BH₃* + Cl* → BH₂* + HCl* on Mo(321) (7.2 Cl/nm² precoverage), supercell area of 1.11 nm² by harmonic transition-state theory on RPBE//rev-vdW-DF2 (remark: the layer rearranges into a higher form than its reference, and a lower one may exist) → log10 of the forward rate constant in s⁻¹ (200 °C, per site at unit coverages) -5.8, log10 of the forward rate constant in s⁻¹ (300 °C, per site at unit coverages) -2.3, log10 of the forward rate constant in s⁻¹ (400 °C, per site at unit coverages) 0.2, log10 of the backward rate constant in s⁻¹ (300 °C, per site at unit coverages) 5.5
surface reaction Ru(acac)2(CO)₂* -> Ru(acac)(CO)₂* + acac* on the (101̄5) surface of Ru precovered with 10.6 B per nm², 1.69 nm² cell, acac: acetylacetonate by harmonic transition-state theory on rev-vdW-DF2 (remark: this method missed its lab check on clean surfaces' barriers; the surface itself rearranges; the barrier may be too high, as the path starts above the reactants' lowest state; the search may have missed a lower arrangement of the layer; DFT didn't follow the whole path; may be too fast, as any rise to the separated fragments isn't counted) → log10 of the forward rate constant in s⁻¹ (200 °C) 5.7, log10 of the forward rate constant in s⁻¹ (300 °C) 6.9, log10 of the forward rate constant in s⁻¹ (400 °C) 7.6